{"compound": "tetragonal Fe3Ni4Al", "space_group": "I4/mmm", "method": "r2SCAN", "bulk modulus [GPa]": 186}
{"compound": "triclinic Bi8In3IrTa4O28", "space_group": "P1", "method": "HSE06", "formation energy per atom [eV atom⁻¹]": -1.8}